compound	case	method	remark	d(Si–Cl) of the new bond in the product [Å]	d(Ge–Cl) of the new bond in the product [Å]
dimer-reconstructed Si(100)-(2×1) surface with each dimer atom capped by one Cl	etch step (*Ge)(*Si)SiCl2 + Cl2(g) → (*Si)SiCl3 + *GeCl (Cl2 breaking the Si-Ge back bond; once the site has reacted with 1 Cl2; Ge in place of one of the site's Si neighbours), surface area of 1.18 nm² per cell	r2SCAN+rVV10	includes the strain of a crowded layer	2.08	2.26